Computed values

HgCd4Se5 (#160); MACE-MPA-0+D3(BJ) (machine-learned potential); V/N 29.1 A^3/atom
Zn4CdSeTe4 (#160), -2.4% biaxial strain parallel to (10-10); HISS; V/N 27.7 A^3/atom
Al5AsSb4 (#82), P = 1 GPa; GGA-PBEsol; V/N 27.5 A^3/atom
VWS3Se (#156); rVV10; V/N 18.9 A^3/atom